Simulation summary

pristine TiN(100), F atom (bonded to C, and to Ti of the surface; one of 2 alike) of intact adsorbed CF3COOH, coverage 0.86 × 10¹⁴ cm⁻² | r2SCAN ΔSCF on r2SCAN+rVV10 geometries (remark: not checked against measurements; at best metastable, as a reacted form is lower) | F 1s CLS vs. C-bonded F in gas-phase CF₃COOH (WF of the adsorbate-free surface added): -2.66 eV | initial-state contribution to the fluorine 1s chemical shift from fluorine bonded to carbon in CF₃COOH vapour, corrected by adding the adsorbate-free substrate's work function: -0.21 eV | F 1s final-state shift (screening part only) vs. C-bonded F in CF₃COOH(g), after adding the adsorbate-free surface work function: -2.45 eV
surface reaction AlHCl₂_ads → AlHCl_ads + Cl_ads on single-crystal Co(0001) | r2SCAN+rVV10//rev-vdW-DF2 (remark: the same calculation in rev-vdW-DF2 missed its lab check; the path may not begin at the reactant's pose; the top lies below the separated reactants or products) | apparent activation energy relative to the gas-phase reactant: -2.13 eV
amorphous Ga-Zn-O with Ga:Zn = 1:2, O atom (bonded to 4 Zn; 3.12 Å from the defect) at an O vacancy (charge +2; the missing O was bonded to 1 Ga and 3 Zn; nearest metals Ga at 2.1 Å, Zn at 2.2 Å, Zn at 2.4 Å, Zn at 3.1 Å and Zn at 3.1 Å) | HSE06 on r2SCAN geometries (remark: such values missed their lab check; a learned potential made the glass) | electric quadrupole coupling constant C_Q of the O-17 nucleus: 3.36 MHz
defect complex V_O + 2 H near the heterointerface of an amorphous Al₂O₃ film on amorphous InGaZnO₄, at a depth of 0.6 Å in amorphous Al₂O₃ from interface 1 | DFT (r2SCAN) (remark: one site in one model; a lower structure may be missing; the passivant doesn't stay bonded at the defect; not checked against measurements) | −ΔE for the capture of 2 free H atoms, EF at the VBM of a-InGaZnO₄: 8.23 eV | binding energy against dissociation into 2 free H atoms (positive = bound), at EF = EV + Eg/2 of amorphous InGaZnO₄: 6.72 eV | total binding energy with respect to 2 isolated H atoms (positive = stable), Fermi level at the a-InGaZnO₄ conduction band edge: 5.21 eV
amorphous 5:1:3 indium-gallium-zinc oxide, random O atom, pristine | r2SCAN with half a core hole (remark: such values missed their lab check; a learned potential made the glass) | spectral center of mass of the oxygen K-edge XAS within 528–548 eV, after 1 eV broadening and alignment to the measured ZnO peak, mean over the 4 oxygen sites 3-fold coordinated by indium: 538.37 eV | O K-edge XAS centroid (528–548 eV, 1 eV broadening, calibrated to the measured ZnO peak), averaged over the 5 sites bonded to 3 In and 1 Zn: 538.43 eV
Ta⁺ production in the gas phase through e⁻ + TaCl → Ta⁺ + Cl + 2e⁻ | CCSD(T)//ωB97X-D3(BJ) (remark: not checked against measurements; includes a large, rough spin-orbit shift; a ground state's spin is unsure; an atom's spin-orbit lowering may be too small) | thermochemical onset at 0 K: 11.92 eV
InGaZnO₄ (amorphous, low density, 5.24 g/cm³), O atom (bonded to 2 Ga and 1 Zn at 1.81 to 2.01 Å), pristine, quenched model 5 | DFT (r2SCAN) (remark: such values missed their lab check; a learned potential made the glass) | electric quadrupole coupling constant C_Q of the O-17 nucleus: 4.43 MHz | quadrupolar asymmetry: 0.37
amorphous In-Ga-O with In:Ga = 3:1, In atom (neighbours O at 2.07, 2.14, 2.23, 2.25 and 2.30 Å; H at 1.77 Å; nearest metal In at 3.00 Å; 1.77 Å from the defect) at interstitial H (charge -1; as H on metal; nearest metals In at 1.8 Å, In at 2.2 Å, In at 2.5 Å, In at 3.0 Å and In at 3.1 Å) | DFT (r2SCAN) (remark: not checked against measurements; a learned potential made the glass; usually not the lowest form at this charge; without the cell's charged background, about 0.2 eV higher per unit of positive charge; with the core hole its sign may differ) | In 1s BE shift (initial state only) vs. mean In BE of the defect-free film: -0.35 eV | initial-state In 1s core-level binding energy shift relative to the same atom in the defect-free structure: -0.40 eV
*CH₃CH₂OH + *I → *CH₃CH₂O + *HI on Mo(110) | rev-vdW-DF2 (remark: this method missed its lab check) | activation energy relative to the separately adsorbed reactants: 1.21 eV
Si₂₈B₆P₄O₇₅ model of BPSG with three B and two P for every 14 Si, one triplet O2 molecule, at one cell's bottleneck, in a ring of 5 Si, 1 B, 1 P and 7 O atoms, centred 2.21 Å from the nearest atom of the undisturbed glass, closest contact O to B 2.46 Å | rev-vdW-DF2 on r2SCAN+rVV10 geometries (remark: not checked against measurements; the glass is a bond-switching model; the search can miss sites where the gas takes an electron or reacts) | Ea for permeation (highest transition state on the easiest route through the glass vs. the free gas): 0.51 eV | diffusion energy barrier ΔE_diff (top of the easiest pathway through the glass, with the lowest-energy site as zero): 0.74 eV
Al(110) substrate with a pseudomorphic Mo coating | r2SCAN+rVV10 | biaxial strain ε vs. fcc (110) at equal volume per atom (tensile > 0): 0.7 %
gas-phase dissociative ionization e⁻ + SnMe3(CH2SiMe3) → SnMe3⁺ + CH2SiMe3 + 2 e⁻ | r2SCAN-D4//ωB97X-D3(BJ) (remark: not checked against measurements) | thermochemical onset at 0 K: 9.13 eV
H₂O* + Cl* → HCl* + OH* on Si-terminated NiSi₂(111) | optB88-vdW//rev-vdW-DF2 (remark: not checked against measurements) | energy of reaction with all species adsorbed separately: 0.18 eV
gaseous W(O)Me2, name: dimethyloxotungsten | ωB97M-V without VV10//ωB97X-D3(BJ) (remark: a ground state's spin is unsure) | magnitude of the dipole moment: 2.56 D
gas-phase reaction AlMe2Cl → AlMeCl + Me | a collision-limit estimate on ωB97M(2)//PBE0-D3(BJ) (remark: not checked against measurements) | upper limit of log10 k∞ (k∞ in s⁻¹) at 200 °C: -20.8 | upper limit of log10 k∞ (k∞ in s⁻¹) at 300 °C: -14.0 | upper limit of log10 k∞ (k∞ in s⁻¹) at 400 °C: -9.3
CCN(a) → CN(a) + C(a) on IrSi(011) (Si termination, b < a < c) | RPBE//rev-vdW-DF2 (remark: not checked against measurements) | energy of reaction with all species adsorbed separately: 0.61 eV